Computed values

orthorhombic Ba2CaAs2 in Ibam / PET-OMAD-S (machine-learned potential) / bulk modulus 33 GPa
hexagonal Sn in P63/mmc / DFT (r2SCAN) / bulk modulus 43 GPa [lab value: Sn (I41/amd): bulk modulus 53 GPa]